Computed values

At the r²SCAN level, the (001) surface plane of LaZrCu intermetallic (space group Cmcm) (film thickness 12.3 Å) shows a work function of 3.44 eV.

According to LDA, the (11-20) surface plane of ScAuIn intermetallic (space group P-6m2) (film thickness 4.7 Å) has a work function of 4.07 eV.